[r2SCAN ΔSCF] amorphous Ga-Zn oxide (Ga:Zn = 2:1), O atom (neighbours Ga at 1.88 Å (which has 4 O), Ga at 1.90 Å (4 O), Ga at 1.92 Å (5 O)), defect-free, quenched sample 6 (remark: not checked against measurements; a learned potential made the glass): O 1s core-level binding energy shift relative to the O average in the defect-free film = 0.57 eV
[DFT-r2SCAN] zinc-blende GaAs (F-43m), Ni on Ga's site, neutral, 3 unpaired electrons: Ni self-force constant along the softest principal axis = 8.9 eV/Å², intermediate principal value of the onsite force-constant tensor Φ_ii of the nickel atom = 9.1 eV/Å², on-site spring constant k_max of nickel in the direction of greatest stiffness = 9.1 eV/Å²
[PW6B95-D3(BJ)//ωB97X-D3(BJ)] encounter complex for gas-phase conversion of Mo(CH2CHCH2)4 and AlCl3 into Mo(CH2CHCH2)3Cl and Al(CH2CHCH2)Cl2 by ligand exchange, spin multiplicity 1 (remark: not checked against measurements): H(298 K) − ΣH(free reactants, 298 K) = -77.6 kJ mol⁻¹
[optB86b-vdW on r2SCAN geometries] Ta2C (P-3m1, no. 164), germanium-on-carbon substitution (remark: not checked against measurements): heat of solution of germanium (references: bulk Ge, diamond-phase carbon) = 4.91 eV
[r2SCAN with half a core hole] non-crystalline Ga-Zn oxide of metal composition Ga:Zn = 1:5, O atom (neighbours Zn at 1.92 Å (which has 4 O), Zn at 1.94 Å (4 O), Zn at 1.99 Å (4 O), Zn at 2.03 Å (4 O)), quenched structure 6, no defects, broadening of 1 eV, energy axis shifted so the ZnO peak matches experiment (remark: not checked against measurements; a learned potential made the glass): maximum cross-section σ_max of the 1st of 3 O K-edge absorption peaks = 0.96 Mb, O K-edge absorption cross section at the 2nd of 3 peaks = 1.35 Mb, O K-edge absorption cross section at the 3rd of 3 peaks = 0.55 Mb
[r2SCAN on HSE06 geometries] monoclinic Ga2O3, tin-on-gallium substitution next to a zinc-on-gallium substitution, charge +1, spin 1/2, on the Ga site with 4 O at a mean 1.84 Å and the Ga site with 6 O at a mean 2.00 Å, about Cs symmetry, nucleus: Sn with 6 O at 2.01 to 2.10 Å, part of the defect, 3.73 Å from the atom with the most spin (remark: the isotropic part lacks core polarization): isotropic component of the tin-119 hyperfine tensor = 13.2 MHz, A_dip(¹¹⁹Sn) (A∥ = A_iso + 2A_dip) = -0.17 MHz
[r2SCAN+rVV10//rev-vdW-DF2] N(CH3)2(ads) → CH3NCH2(ads) + H(ads) on Al/Cu-terminated θ-CuAl2(101) (remark: not checked against measurements): reaction energy at infinite separation of the adsorbed species = 0.46 eV
[rev-vdW-DF2//r2SCAN+rVV10] β-phase Si3N4(0001) at coverages of 6.0 NH2 nm⁻² and 6.0 NH nm⁻², reaction Si-N-H* + AlCl3 → Si-N-AlCl2* + HCl (next cycle's ligand exchange; following N-H* + SiCl4 → N-SiCl3* + HCl and then N-SiCl3* + NH3 → N-SiCl2(NH2)* + HCl and then N-SiCl2(NH2)* + NH3 → N-SiCl(NH2)2* + HCl and then N-SiCl(NH2)2* + NH3 → N-Si(NH2)3* + HCl; the grafted Si is bonded to one NH of the surface), calculated in a cell of 1.50 square nanometers (remark: not checked against measurements): energy change on reactant adsorption (adsorbed minus separated) = -2.31 eV, overall reaction energy ΔE (isolated reactants → isolated products) = -1.21 eV, net energy change for adsorption plus surface reaction, starting from separated reactants and excluding product desorption = -1.58 eV, desorption energy E_des of the gaseous product = 0.37 eV